ZnCu6Si in #187 by WC → DOS near EF (about ±0.2 eV) 0.295 states/eV per atom